Formula & Symmetry & Method & Density of states at the Fermi energy [per eV per atom] \\
\hline
Cs2Hg2SnBr4 & I4/mmm & r2SCAN+rVV10 & 0.030 \\
PtInGa₂ & Cmcm, #63 & DFT-r2SCAN & 0.25 \\